Computed values

Crystal	System	Method	Remark	Result
Mn–Y pair (neutral atoms, isolated)	lowest-energy electronic solution found, interaction potential in units of the bare nucleus–nucleus Coulomb energy	scalar-relativistic r2SCAN	not checked against measurements	screening function (0.6 Å apart) 0.0387; screening function (0.7 Å apart) 0.0263; screening function (0.8 Å apart) 0.0171; screening function (0.9 Å apart) 0.0111; screening function (1 Å apart) 0.00730; screening function (1.1 Å apart) 0.00483
Sc–Co pair (neutral atoms, isolated)	lowest-energy electronic solution found, interaction potential in units of the bare nucleus–nucleus Coulomb energy	scalar-relativistic r2SCAN	not checked against measurements	screening function (0.2 Å apart) 0.259; screening function (0.25 Å apart) 0.199; screening function (0.3 Å apart) 0.153; screening function (0.35 Å apart) 0.120; screening function (0.4 Å apart) 0.0960; screening function (0.45 Å apart) 0.0788
O–Hf pair (neutral atoms, isolated)	lowest-energy electronic solution found, interaction potential in units of the bare nucleus–nucleus Coulomb energy	scalar-relativistic r2SCAN	not checked against measurements	screening function (0.2 Å apart) 0.219; screening function (0.25 Å apart) 0.167; screening function (0.3 Å apart) 0.130; screening function (0.35 Å apart) 0.101; screening function (0.4 Å apart) 0.0794; screening function (0.45 Å apart) 0.0631
an isolated pair of neutral Na and Pt atoms	lowest electronic state found, the interaction energy over the bare nuclei's repulsion	scalar-relativistic r2SCAN	not checked against measurements; lacks spin-orbit coupling, which matters here	screening function (1.5 Å apart) 0.00111; screening function (1.6 Å apart) 0.000694; screening function (1.8 Å apart) 0.000186; screening function (2 Å apart) -0.000118; screening function (2.2 Å apart) -0.000339
Ne–Rb pair (neutral atoms, isolated)	lowest-energy electronic solution found, interaction potential in units of the bare nucleus–nucleus Coulomb energy	scalar-relativistic r2SCAN	not checked against measurements	screening function (1.8 Å apart) 0.00127; screening function (2 Å apart) 0.000645; screening function (2.2 Å apart) 0.000320; screening function (2.4 Å apart) 0.000159; screening function (2.6 Å apart) 8.19e-05; screening function (2.8 Å apart) 4.58e-05
Ti–Ni pair (neutral atoms, isolated)	lowest-energy electronic solution found, interaction potential in units of the bare nucleus–nucleus Coulomb energy	scalar-relativistic r2SCAN	not checked against measurements; r2SCAN's free Ti atom has a configuration that isn't the lowest in CCSD(T)	screening function (0.8 Å apart) 0.0154; screening function (0.9 Å apart) 0.0103; screening function (1 Å apart) 0.00675; screening function (1.1 Å apart) 0.00425; screening function (1.2 Å apart) 0.00255; screening function (1.3 Å apart) 0.00142
K–Ta pair (neutral atoms, isolated)	lowest-energy electronic solution found, interaction potential in units of the bare nucleus–nucleus Coulomb energy	scalar-relativistic r2SCAN	not checked against measurements	screening function (0.3 Å apart) 0.120; screening function (0.35 Å apart) 0.0934; screening function (0.4 Å apart) 0.0735; screening function (0.45 Å apart) 0.0579; screening function (0.5 Å apart) 0.0460; screening function (0.6 Å apart) 0.0304
In–I pair (neutral atoms, isolated)	lowest-energy electronic solution found, interaction potential in units of the bare nucleus–nucleus Coulomb energy	scalar-relativistic r2SCAN	not checked against measurements	screening function (0.8 Å apart) 0.0159; screening function (0.9 Å apart) 0.0114; screening function (1 Å apart) 0.00803; screening function (1.1 Å apart) 0.00564; screening function (1.2 Å apart) 0.00399; screening function (1.3 Å apart) 0.00285
Be–Pd pair (neutral atoms, isolated)	lowest-energy electronic solution found, interaction potential in units of the bare nucleus–nucleus Coulomb energy	scalar-relativistic r2SCAN	not checked against measurements	screening function (0.4 Å apart) 0.112; screening function (0.45 Å apart) 0.0906; screening function (0.5 Å apart) 0.0744; screening function (0.6 Å apart) 0.0517; screening function (0.7 Å apart) 0.0361; screening function (0.8 Å apart) 0.0248
an isolated pair of neutral Ca and Co atoms	lowest electronic state found, the interaction energy over the bare nuclei's repulsion	scalar-relativistic r2SCAN	not checked against measurements; r2SCAN's free Co atom has a configuration that isn't the lowest in CCSD(T)	screening function (0.8 Å apart) 0.0167; screening function (0.9 Å apart) 0.0111; screening function (1 Å apart) 0.00739; screening function (1.1 Å apart) 0.00483; screening function (1.2 Å apart) 0.00302; screening function (1.3 Å apart) 0.00178
B–S pair (neutral atoms, isolated)	lowest-energy electronic solution found, interaction potential in units of the bare nucleus–nucleus Coulomb energy	scalar-relativistic r2SCAN	not checked against measurements	screening function (1.3 Å apart) -0.00294; screening function (1.4 Å apart) -0.00587
Na–Tc pair (neutral atoms, isolated)	lowest-energy electronic solution found, interaction potential in units of the bare nucleus–nucleus Coulomb energy	scalar-relativistic r2SCAN	not checked against measurements	screening function (0.5 Å apart) 0.0693; screening function (0.6 Å apart) 0.0456; screening function (0.7 Å apart) 0.0312
F–Te pair (neutral atoms, isolated)	lowest-energy electronic solution found, interaction potential in units of the bare nucleus–nucleus Coulomb energy	scalar-relativistic r2SCAN	not checked against measurements	screening function (1.1 Å apart) 0.00706; screening function (1.2 Å apart) 0.00424; screening function (1.3 Å apart) 0.00232; screening function (1.4 Å apart) 0.00102; screening function (1.5 Å apart) 0.000169; screening function (1.6 Å apart) -0.000383
Ni–As pair (neutral atoms, isolated)	lowest-energy electronic solution found, interaction potential in units of the bare nucleus–nucleus Coulomb energy	scalar-relativistic r2SCAN	not checked against measurements	screening function (0.6 Å apart) 0.0364; screening function (0.7 Å apart) 0.0246; screening function (0.8 Å apart) 0.0167; screening function (0.9 Å apart) 0.0111; screening function (1 Å apart) 0.00722; screening function (1.1 Å apart) 0.00470
B–V pair (neutral atoms, isolated)	lowest-energy electronic solution found, interaction potential in units of the bare nucleus–nucleus Coulomb energy	scalar-relativistic r2SCAN	not checked against measurements	screening function (0.35 Å apart) 0.155; screening function (0.4 Å apart) 0.127; screening function (0.45 Å apart) 0.106; screening function (0.5 Å apart) 0.0888
Fe–Mo pair (neutral atoms, isolated)	lowest-energy electronic solution found, interaction potential in units of the bare nucleus–nucleus Coulomb energy	scalar-relativistic r2SCAN	not checked against measurements	screening function (0.25 Å apart) 0.176; screening function (0.3 Å apart) 0.137; screening function (0.35 Å apart) 0.107; screening function (0.4 Å apart) 0.0851; screening function (0.45 Å apart) 0.0685; screening function (0.5 Å apart) 0.0556
an isolated pair of neutral H and Mn atoms	lowest electronic state found, the interaction energy over the bare nuclei's repulsion	scalar-relativistic r2SCAN	not checked against measurements	screening function (1.2 Å apart) -0.000921; screening function (1.3 Å apart) -0.00394
an isolated pair of neutral Mg and Pt atoms	lowest electronic state found, the interaction energy over the bare nuclei's repulsion	scalar-relativistic r2SCAN	not checked against measurements	screening function (0.25 Å apart) 0.164; screening function (0.3 Å apart) 0.126; screening function (0.35 Å apart) 0.0987; screening function (0.4 Å apart) 0.0788; screening function (0.45 Å apart) 0.0633; screening function (0.5 Å apart) 0.0511
Zn–Zr pair (neutral atoms, isolated)	lowest-energy electronic solution found, interaction potential in units of the bare nucleus–nucleus Coulomb energy	scalar-relativistic r2SCAN	not checked against measurements	screening function (0.7 Å apart) 0.0231; screening function (0.8 Å apart) 0.0153; screening function (0.9 Å apart) 0.0105
Na–Sc pair (neutral atoms, isolated)	lowest-energy electronic solution found, interaction potential in units of the bare nucleus–nucleus Coulomb energy	scalar-relativistic r2SCAN	not checked against measurements	screening function (0.9 Å apart) 0.0234; screening function (1 Å apart) 0.0180; screening function (1.1 Å apart) 0.0136; screening function (1.2 Å apart) 0.0101; screening function (1.3 Å apart) 0.00748; screening function (1.4 Å apart) 0.00549
Be–Ir pair (neutral atoms, isolated)	lowest-energy electronic solution found, interaction potential in units of the bare nucleus–nucleus Coulomb energy	scalar-relativistic r2SCAN	not checked against measurements; lacks spin-orbit coupling, which matters here	screening function (1.3 Å apart) 0.00172; screening function (1.4 Å apart) 0.000640; screening function (1.5 Å apart) -0.000130; screening function (1.6 Å apart) -0.000665
S–Tc pair (neutral atoms, isolated)	lowest-energy electronic solution found, interaction potential in units of the bare nucleus–nucleus Coulomb energy	scalar-relativistic r2SCAN	not checked against measurements; r2SCAN's free Tc atom has a configuration that isn't the lowest in CCSD(T)	screening function (1.5 Å apart) 0.000969; screening function (1.6 Å apart) 0.000341; screening function (1.8 Å apart) -0.000525; screening function (2 Å apart) -0.000922
system of two uncharged Au atoms in free space	lowest-energy electronic solution found, interaction potential in units of the bare nucleus–nucleus Coulomb energy	scalar-relativistic r2SCAN	not checked against measurements	screening function (1 Å apart) 0.00401; screening function (1.1 Å apart) 0.00282; screening function (1.2 Å apart) 0.00199; screening function (1.3 Å apart) 0.00140; screening function (1.4 Å apart) 0.000960; screening function (1.5 Å apart) 0.000650
Be–Zn pair (neutral atoms, isolated)	lowest-energy electronic solution found, interaction potential in units of the bare nucleus–nucleus Coulomb energy	scalar-relativistic r2SCAN	not checked against measurements	screening function (1.4 Å apart) 0.00467; screening function (1.5 Å apart) 0.00349; screening function (1.6 Å apart) 0.00259; screening function (1.8 Å apart) 0.00145; screening function (2 Å apart) 0.000566; screening function (2.2 Å apart) 8.83e-05